Calculated properties

* the gas-phase dissociation MnF2⁻ → MnF + F⁻: ωB97M-V//ωB97X-D3(BJ) (remark: not checked against measurements) 0 K dissociation energy 3.49 eV
* bare TiN(100), reaction Ru(dmbd)(CO)3 → Ru(CO)3* + dmbd* (Ru(dmbd)(CO)3 = tricarbonyl(2,3-dimethylbutadiene)ruthenium) at a full inhibitor layer of acetylacetone (enol) (bound by Hacac → C5H7O2* + ½ H2; 3.4 per nm²), less one molecule per cell,, 1.78 nm² cell: optB88-vdW//r²SCAN+rVV10 (remark: not checked against measurements; from a constrained structure, not a true saddle) transition-state level, with the zero of energy at the separated reactants 2.18 eV, ΔE‡ shift of the TS level by the inhibitor (inhibited − uninhibited, best site on each) 3.10 eV
* Si at the [1-10] Σ19 (116) symmetric tilt grain boundary in bcc Mo, A = 0.61 nm² per solute: RPBE (remark: the same calculation in r2SCAN missed its lab check) E_seg at the most favorable segregation site, relative to a substitutional site in bulk Mo (negative if bound) -1.49 eV
* single Sb atom on free-standing ML 1H-WSe2 with an in-plane Se divacancy, both vacancies in the top face at adjacent sites, at its adsorption site for approach from above: r²SCAN+rVV10 (remark: this method missed its lab check) atom height above the monolayer mid-plane 2.00 Å
* gas-phase reaction [V(CF3)4]2 → 2 V(CF3)4: ωB97M-V//PBE0-D3(BJ) (remark: not checked against measurements; a ground state's spin is unsure) 298 K dissociation enthalpy 25.0 kJ/mol, reaction Gibbs free energy at 298 K and 1 bar -40 kJ/mol, reaction Gibbs free energy at 500 K and 1 bar -83 kJ/mol, reaction Gibbs free energy at 700 K and 1 bar -123 kJ/mol
* the fcc Ag(111) / fcc Cu(111) junction, listed from the bottom up, matched at 3:4 surface cells, strained by up to 0.3%, each crystal's close-packed rows turned from the last one's by 30°: PBEsol + Landauer transport (remark: the same calculation in r2SCAN missed its lab check; an idealized interface) area-specific resistance 0.238 fΩ m², electron reflection coefficient R (mean), bottom Ag side incidence 8.41 %, mean electron reflection probability for incidence from the upper Cu 29.1 %, Landauer conductance per unit area 0.7875 ×10¹⁵ S/m²
* gas-phase DI channel e⁻ + SiHF2I → 2e⁻ + SiHF2⁺ + I: B2GP-PLYP-D3(BJ)//ωB97X-D3(BJ) (remark: not checked against measurements) thermochemical reaction threshold ΔE(0 K) 11.67 eV
* tetragonal (P4mm) PbTiO3(001) sandwiched between short-circuited V(001) electrodes, film: 17 cation layers, termination: PbO, electrodes: V (bcc) strained to the film, model: abrupt single-domain: r²SCAN+rVV10 (remark: not checked against measurements; the electrode is strained by up to 7.9%) out-of-plane lattice strain in the center of the film relative to bulk under the same in-plane strain 0.9 %
* borosilicate glass with an atomic ratio B:Si = 4:15 (modeled as Si30B8O72), reaction B-O + NH3 → B-NH2 + H-O of one molecule with one B-O bond, one site picked for a low-lying product, d(B–O) = 1.37 Å, ∠B–O–B = 130°, attacked B bound to 3 O, leaving O to 2 B: r²SCAN+rVV10 (remark: this method missed its lab check on reaction energies; the glass is a bond-switching model) ΔG of reaction at 25 °C, 1 bar per gas -0.12 eV, ΔG of reaction at 400 °C, 1 bar per gas 0.45 eV, ΔG of reaction at 900 °C, 1 bar per gas 1.15 eV
* zinc-blende GaP (space group F-43m), interstitial Zn, charge +2, no free-carrier scattering, 1e20 defects/cm³: PBEsol (partly with r²SCAN force constants) + T-matrix and Boltzmann transport (remark: the same calculation in r2SCAN missed its lab check on dopants that give free carriers; the defect's scattering is probably a little low) average rate of phonon scattering by defects at 0.5 THz 0.014 ns⁻¹, average rate of phonon scattering by defects at 1 THz 0.37 ns⁻¹, average rate of phonon scattering by defects at 1.5 THz 4.8 ns⁻¹, average rate of phonon scattering by defects at 2 THz 76 ns⁻¹, average rate of phonon scattering by defects at 3 THz 60 ns⁻¹
* H atom loss from gaseous HSO2 to form SO2: CCSD(T)//ωB97X-D3(BJ) (remark: not checked against measurements) bond dissociation energy (BDE) at 0 K 0.69 eV
* clean Ge(001)-2x1 with its in-plane lattice constant changed by −3.0%, reaction BH3(g) → BH2* + H* (dissociative adsorption) at the two atoms of one dimer (bare Ge and bare Ge), surface supercell of 2.41 nm²: RPBE//r²SCAN+rVV10 (remark: not checked against measurements) binding energy before reaction (negative if bound) -0.84 eV
* polar orthorhombic (Pca21) ZrO2 with Lu on 6.25% of the cation sites and Nb on 6.25% of the cation sites, stress-free, one quasi-random Zr28Lu2Nb2O64 cell, single domain, axis 1 the long one and 3 along the polarization as counted from fluorite: r²SCAN (remark: not checked against measurements) piezoelectric constant e33 -1.52 C m⁻², piezoelectric constant e31 -2.18 C m⁻², piezoelectric constant e32 -1.95 C m⁻², piezoelectric constant e15 -0.33 C m⁻², piezoelectric constant e24 0.78 C m⁻²
* reaction Al(Me-amd)(CH3)* → Al(Me-amd)* + CH3* on Co(0001), Me-amd: N,N'-dimethylacetamidinate: harmonic transition-state theory on r²SCAN+rVV10//rev-vdW-DF2 (remark: the same calculation in rev-vdW-DF2 missed its lab check on barriers) lg(k_fwd/s⁻¹) at 200 °C -8.4, lg(k_fwd/s⁻¹) at 300 °C -5.2, lg(k_fwd/s⁻¹) at 400 °C -3.0, log10 of the reverse reaction rate per site in s⁻¹ at unit coverages and 300 °C -6.8
* [SbF(OH)3]⁻ + HF = [SbF2(OH)2]⁻ + H2O (aqueous): DLPNO-CCSD(T)/CBS//B3LYP-D4 plus ωB97M-V/SMD solvation with no outer waters (remark: not checked against measurements, and ωB97M-V/SMD's mean absolute error on binding constants is 8.1 log units) common logarithm of the reaction equilibrium constant at 25 °C 9.5
* Al (space group Fm-3m), Ni_Al at the 1/2⟨110⟩ edge dislocation, 1/2⟨110⟩(111) slip system, dislocation line along ⟨112⟩, one defect every 9.8 Å along the dislocation: GGA-PBEsol nearest-neighbor distance of Ni in the bulk 2.75 Å, Löwdin charge of Ni in the bulk 0.61 e